Q: What does r2SCAN on HSE06 geometries give for the (B(N)–Mg(B)) defect complex in hexagonal BN (expt. lattice, Q = +2, spin state S = 1/2, point symmetry ≈ Cs)?
A: The spin population summed over all B atoms is 0.74 electrons, the spin population summed over all Mg atoms is 0.07 electrons and the spin population summed over all N atoms is 0.19 electrons.